According to DFT-r2SCAN, Al₂Ga₄P₅As (P1) has an isotropic aggregate VP of 6.487 km s⁻¹, a shear sound speed (polycrystalline) of 3.792 km s⁻¹ and a θD from elastic constants of 455.7 K.